First-principles data

At the r²SCAN level, SrSiN2 (P21/c) shows a hole effective mass along b of 0.81 m0, a hole effective mass at 3° from the c axis of 0.93 m0 and a hole eff. mass (3° from bc-plane normal) of 7.6 m0.

At the r²SCAN level, Ba2NiIrIn4 (Amm2) shows a G-modulus of 26.2 GPa, a modulus of elasticity in tension of 66.6 GPa, a Poisson's ratio (μ) of 0.27, a ρ_calc of 7.84 g/cc, a K of 44.1 GPa and a universal anisotropy index A^U of 0.99.